Calculated properties

formula  symmetry  theory  remark  enthalpy of formation [eV atom⁻¹]
Ca₂ZnBi₂  Ibam  PBE+D3(BJ)  -  -0.64
In₄Ga₄SSe₇  P3m1  PET-OMAD-S+D3(BJ) (machine-learned potential)  -  -0.47
SnHfSSe₃  P3m1  PBE+D3(BJ)  -  -0.93
GaSb₃Se₃Te₃  Cm  PBE+D3(BJ)  -  -0.14
Ge₂ZrTiO₆  I4mm  revPBE  doubtful: it includes the strain energy of another functional's geometry  -2.08
La₂GeBr₂  R3̄m  rev-vdW-DF2  -  -1.68
InTi₂S₄I  P4/mmm  PBEsol+SOC  doubtful: it includes the strain energy of another functional's geometry  -0.76
Hf₂ZrSnSe₈  P2/m  PBE+D3(BJ)  -  -1.06